DFT results

Al5IrMg3 (P-62m) by r²SCAN -> net moment 0.0 μB per atom
AlCa2Si3H2 (P-4m2) by r²SCAN -> net moment 0.0 μB per atom
LuRb3F6 (P2_1/c) by r²SCAN -> net moment 0.0 μB per atom
Pr2MgAu5Hg2 (R-3m) by r²SCAN (remark: 4f moments left out) -> net moment 0.0 μB per atom
PdHg2 (P4/mmm) by r2SCAN+rVV10 -> net moment 0.0 μB per atom
IrZrSb (F-43m) by r2SCAN+rVV10 -> net moment 0.0 μB per atom
CuBiCs2Br6 (Cm) by r²SCAN -> net moment 0.0 μB per atom
CuCa (P6_3/mmc) by r2SCAN+rVV10 -> net moment 0.0 μB per atom
PtZnSn (F-43m) by LDA -> net moment 0.0 μB per atom
Ag2TmAsS4 (P2) by r2SCAN+rVV10 (remark: 4f moments left out) -> net moment 0.0 μB per atom
alpha-thorium(IV) chloride by r2SCAN+rVV10 -> net moment 0.0 μB per atom
vulcanite copper(II) telluride by r2SCAN+rVV10 -> net moment 0.0 μB per atom
VThB4 (Pbam) by r²SCAN -> net moment 0.0 μB per atom
AgMgF3 (R-3c) by r2SCAN+rVV10 -> net moment 0.0 μB per atom
tetragonal AgCsCl2 by r²SCAN -> net moment 0.0 μB per atom
Ga2Tl2Ba (I4/mmm) by r²SCAN -> net moment 0.0 μB per atom